Computed values

## Pb3MgSe4 [I4/mmm, tetragonal]
PBEsol results
Debye temperature derived from elastic moduli: 221.8 K

## Sc5Pb4 [C2/m]
r2SCAN results
Debye temperature derived from elastic moduli: 238.3 K

## NiTi2Te4 [C2/m, monoclinic]
r2SCAN results
Debye temperature derived from elastic moduli: 268.5 K

## Ti2ZrTaW4Si4 [Amm2, orthorhombic]
r2SCAN results
Debye temperature derived from elastic moduli: 443.6 K

## Hf2Zr4FeSn2 [Amm2]
PBEsol results
Debye temperature derived from elastic moduli: 297.4 K

## HfIr [P4/mmm], on the lattice of NbIr
r2SCAN results
Debye temperature derived from elastic moduli: 255.6 K

## barium zinc tungstate [Fm-3m, cubic]
PBEsol results
Debye temperature derived from elastic moduli: 399.2 K

## Sr3PbH2 [Cmcm], on the lattice of Ca3PbH2
HISS results
Debye temperature derived from elastic moduli: 253.4 K

## Ti2Cu3Ni [Cmmm, orthorhombic]
PBEsol results
Debye temperature derived from elastic moduli: 299.4 K

## RaMgSbH [P3m1, trigonal]
r2SCAN results
Debye temperature derived from elastic moduli: 226.7 K

## ScAg5 [C2/m, monoclinic]
PBEsol results
Debye temperature derived from elastic moduli: 246.5 K

## Ba3GaAlSn2 [Imm2]
HSE06 results
Debye temperature derived from elastic moduli: 213.7 K